Calculated properties

Formula, System, Functional, Remark, "Antisite free-surface segregation energy, CoSi₂ fracture surface vs bulk CoSi₂ substitutional site (negative if favourable) [eV]"
substitution of Si by Co at the coincidence interface formed by the Si-terminated (111) surface of CoSi₂ and the N-terminated (0001) surface of WC-type TaN, "single antisite per 0.86 nm², domain-matched 7:12 in surface cells, rotated 10.9°, residual strain of -2.2% and -2.2% in the TaN", r2SCAN, "not checked against measurements; an idealized interface, with no sites tried inside the TaN; a lower structure may exist; the clean interface may be only metastable; the conductor would break within itself first; the fracture surfaces are metastable", -0.94